Si<sub>2</sub>(CN<sub>2</sub>)N<sub>2</sub> in Aea2, orthorhombic, Al dopant on a C site, assuming phase equilibrium with the bulk decomposition products
functional: r2SCAN with HSE06 band edges
formation energy with Fermi level in mid gap: 5.01 eV

BaSr<sub>4</sub>Au<sub>2</sub>O<sub>8</sub> in I4/mmm, tetragonal, vacancy on the O sublattice
functional: HSE06
remark: further charges may be stable
transition level above valence band (+2/+1): 0.16 eV
transition level below conduction band (+2/+1): 2.86 eV
transition level above valence band (+1/0): 1.32 eV
transition level below conduction band (+1/0): 1.69 eV

TiGeSb in P4/nmm, (100) surface, ending in TiGeSb over TiGeSb
functional: r²SCAN
tensile surface stress averaged over directions: 1.3 N/m

skutterudite iridium triphosphide (100), half a layer of P termination above P and Ir, from the bulk band edges
functional: r²SCAN
ionization potential: 4.68 eV

YWN<sub>3</sub> in P2<sub>1</sub>/m, monoclinic, native N interstitial
functional: DD-RSH-CAM
remark: further charges may be stable
transition level above valence band (+3/+1): 1.30 eV
transition level below conduction band (+3/+1): 1.46 eV
transition level above valence band (+1/0): 1.54 eV
transition level below conduction band (+1/0): 1.22 eV
transition level above valence band (0/-1): 1.65 eV
transition level below conduction band (0/-1): 1.11 eV

Pm<sub>3</sub>SmO<sub>6</sub> in R-3, rhombohedral, V<sub>O</sub> migration, ion charge: -2, path: the easiest that leads in all three directions
functional: r2SCAN on a learned potential's paths
migration barrier in all three directions: 1.04 eV

As<sub>2</sub>SeS<sub>2</sub> in P2<sub>1</sub>/c, monoclinic, S antisite on the As site, 4e site at (0.05, 0.13, 0.28), most favorable growth conditions for the defect
functional: r2SCAN+rVV10 with HSE06 band edges
remark: further charges may be stable
formation energy with Fermi level in mid gap: 1.00 eV

sodium magnesium trifluoride (001) in Pnma, orthorhombic, 2 F termination above F
functional: r²SCAN
filled surface states above valence top: 0.62 eV
empty surface states below conduction bottom: 0.52 eV
tensile surface stress averaged over directions: 1.3 N/m

sigma-phase Ta<sub>2</sub>Al (001), Ta<sub>6</sub>Al<sub>5</sub> termination above 4 Ta and, on the other side, 4 Ta termination above Ta<sub>6</sub>Al<sub>5</sub>
functional: r²SCAN
mean surface energy: 2.55 J/m²
mean tensile surface stress averaged over directions: 2.1 N/m

Al<sub>7</sub>BN<sub>8</sub> in Cm, monoclinic, Mg dopant on an Al site, Wyckoff position 4b at (0.34, 0.24, 0.17)
functional: r2SCAN with HSE06 band edges
remark: further charges may be stable
transition level above valence band (+2/-1): 1.13 eV
transition level below conduction band (+2/-1): 3.95 eV

BiCuW<sub>2</sub>O<sub>8</sub> in P-1, triclinic, Mg dopant on a Cu site
functional: r2SCAN with HSE06 band edges
remark: further charges may be stable
unpaired electrons (charge +1): 0.00
unpaired electrons (charge 0): 1

Ca<sub>9</sub>CdO<sub>10</sub> in C2/m, monoclinic, F dopant on an O site, 8j, frac. coords. 0.25 0.1 0.25
functional: HSE06
remark: further charges may be stable
transition level above valence band (+1/-1): 4.45 eV
transition level below conduction band (+1/-1): 0.64 eV

RbCdCl3 in Pnma, Mn on Cd's site
functional: r2SCAN+rVV10 with HSE06 band edges
zero phonon line (electron capture at charge +1): 3.69 eV
relaxation energy (electron capture at charge +1): 0.99 eV
mean phonon energy (electron capture at charge +1): 31 meV
lower bound on the Huang Rhys factor (electron capture at charge +1): 32.2
classical barrier to nonradiative capture (electron capture at charge +1): 1.86 eV
emission peak if radiative (electron capture at charge +1): 2.71 eV

BaZn<sub>2</sub>Si<sub>2</sub>O<sub>7</sub> in Cmcm, orthorhombic, neutral vacancy on the O sublattice, 16h site at (0.13, 0.31, 0.54), O-rich conditions
functional: r²SCAN
unrelaxed formation energy: 5.84 eV
change of net moment: 0.0 μB

C<sub>19</sub>H<sub>13</sub>BrO<sub>3</sub>S in P-1, triclinic
functional: r2SCAN+rVV10
nearest neighbours (C–H): 1.08 Å
nearest neighbours (C–O): 1.35 Å
nearest neighbours (C–C): 1.37 Å
nearest neighbours (O–S): 1.44 Å
nearest neighbours (C–Br): 1.89 Å

hafnium(IV) oxide in Pca2<sub>1</sub>, orthorhombic, F–Sr complex (F<sub>O</sub>–Sr<sub>Hf</sub>)
functional: HSE06
net spin moment (charge -1): 0 μB
net spin moment (charge -3): 0 μB